Computed values

Compound & Symmetry & System & Functional & Result \\
\hline
La$_2$Si$_2$O$_7$ (lanthanum disilicate) & C2/m, monoclinic & (110) surface plane, 17.0 Å thick film & HSE06 hybrid DFT & electron affinity 1.1 eV \\
Al$_5$NAs$_4$ (010) & Cm, monoclinic & 7.7 Å thick film & r2SCAN+D4 & electron affinity 3.9 eV \\
SrAu3In3 & Pmmn & neutral Au vacancy (7-fold site), 28-atom cell & r2SCAN meta-GGA & mean radial shift ⟨Δr⟩ of the defect's first neighbours (negative if inward) -0.103 Å; largest displacement magnitude among host-lattice atoms 0.136 Å \\
AgAlTe2 & I-42d & Bi substituting for Ag, 1 in 8 & r2SCAN meta-GGA & substitution energy 2.0 eV \\